{"compound": "unsupported 6-cation-layer (100) slab cleaved from ferroelectric o-HfO₂ (Pca21)", "system": "polar axis c, 1×2 cell, bare, doped with 2 Sc for Hf and 1 O vacancy per 51 Å² cell, dopants in the second cation layer", "method": "one-shot HSE06 on r2SCAN+rVV10 orbitals and geometries", "remark": "the same calculation in r2SCAN+rVV10 missed its lab check; the doped film is only metastable with the dopants in the middle; includes a rearrangement of a face with the dopants in the middle", "segregation energy relative to the film midplane, with E_seg < 0 meaning segregation is favourable [eV per Sc]": -0.119}